Computed values

When cubic Ti₄CN₃ in #221 is calculated with PBE (remark: doubtful: it includes the strain energy of another functional's geometry), the ΔHf is -1.54 eV atom⁻¹.

When orthorhombic TiNbRu₄IrAl₃ in #38 (-2.25% (100) biaxial strain) is calculated with r2SCAN, the maximum first-shell bond length around titanium is 3.175 Å and the out-of-plane strain normal to (100) is 2.105 %.

We ran PBE on trigonal Cu₂InAlO₄ in #164 and found that its computed Eg is 0.73 eV.

We ran PW91 on TiTaO4 in I-4m2 (remark: doubtful: it includes the strain energy of another functional's geometry) and found that its ΔHf is -2.96 eV atom⁻¹.

We ran rev-vdW-DF2 on orthorhombic PdCo₇ in #69 (remark: doubtful: it includes the strain energy of another functional's geometry) and found that its ΔHf is 0.06 eV atom⁻¹.

We ran PBE on SnGeSi2O8 in Pmmm and found that its effective mass of electrons is 0.28 m_e.

We ran PBEsol on orthorhombic TaNbW₂Mo₂ in #38 (uniaxial ε_[010] = +2%, ε⊥ = 0) and found that its average nearest-neighbor distance is 2.718 Å, its shortest Ta nearest-neighbour distance is 2.777 Å and its maximum first-shell bond length around tantalum is 2.799 Å.

When monoclinic AgCu₂Sn in #6 (+3.6% uniaxial deformation along [001]) is calculated with PBE, the volume per atom is 16.5 Å3/atom.

When Ir2Ni6GeSi3 in Pm is calculated with PBEsol, the volume per atom is 11.6 Å3/atom.

We ran PBE on tetragonal sodium peroxide in #131 and found that its min. optical phonon freq. at Γ (imag. as negative) is -778.4 1/cm.

When rhombohedral Li₂TaNbO₆ in #146 is calculated with vdW-DF, the computed Eg is 3.47 eV.

When cubic GeTiO₄ in #216 is calculated with revPBE, the computed Eg is 4.07 eV.

We ran r2SCAN on tetragonal TiTaRu₂ in #123 (-0.5% (001) biaxial strain) and found that its volume per atom is 15.0 Å3/atom.

We ran PBEsol on a freestanding sheet of TiSTe (biaxial in-plane strain ε = +2%) and found that its work function is 5.02 eV.

When trigonal In₆As₅N in #157 (+2.4% (0001) biaxial strain) is calculated with r2SCAN, the lattice parameter along the a axis is 7.401 Å, the c-axis length is 6.761 Å, the crystallographic density Dx is 5.579 g cm⁻³, the average nearest-neighbor distance is 2.467 Å, the shortest N nearest-neighbour distance is 2.204 Å and the maximum first-shell bond length around nitrogen is 2.244 Å.

When orthorhombic MoReS₄ in #51 (+3% uniaxial deformation along [010]) is calculated with r2SCAN, the computed Eg is 0.00 eV.

When tetragonal GaHf₂NbO₈ in #82 is calculated with r2SCAN, the crystallographic density Dx is 8.366 g cm⁻³, the average nearest-neighbor distance is 1.918 Å, the lattice parameter along the a axis is 4.964 Å, the c-axis length is 10.43 Å and the average distance from the Ga site to its 4 nearest neighbors is 1.866 Å.

When Ga3AlO6 in Cm is calculated with PBE+D3(BJ), the effective mass of electrons is 0.28 m_e.

When monoclinic FePtPdNi in #10 (+3% uniaxial deformation along [100]) is calculated with LDA, the N(E) within ~0.2 eV of EF is 1.139 states/eV per atom, the mean Fermi speed is 2.902 10⁵ m/s, the spin polarization near the Fermi level is -59.24 % and the largest atomic spin magnetic moment is 2.900 μB.

We ran PET-OMat-S (machine-learned potential) on trigonal HfZr₃N₄ in #164 (ordered P3̄m1 structure with 25% unlike-atom pairs) and found that its ΔHf is -1.77 eV atom⁻¹.

When tetragonal calcium selenogallate in #82 is calculated with PBE, the second-order elastic constant C13 is 19.13 GPa, the second-order elastic constant C33 is 16.47 GPa, the second-order elastic constant C44 is 15.73 GPa, the νH is 0.293, the longitudinal sound speed in the polycrystalline material is 2.902 km/s and the transverse elastic wave velocity in the polycrystal is 1.570 km/s.

We ran PET-OMAD-S+D3(BJ) (machine-learned potential) on trigonal InGa₃Se₂S₂ in #156 (remark: without LO-TO splitting) and found that its highest phonon wavenumber at q = 0 (without LO–TO splitting) is 328 1/cm.

We ran LAK on tetragonal CoNiAl₂ in #123 (-2.4% (110) biaxial strain) and found that its computed Eg is 0.00 eV.

We ran r2SCAN on spinel zinc thiochromite in #227 and found that its crystallographic density Dx is 3.950 g cm⁻³, its average nearest-neighbor distance is 2.353 Å, its lattice parameter along the a axis is 10.00 Å and its average distance from the Zn site to its 4 nearest neighbors is 2.331 Å. Measurements on it find a density of 4.04 g/cm³ (kalininite) and a = 9.983 Å (spinel).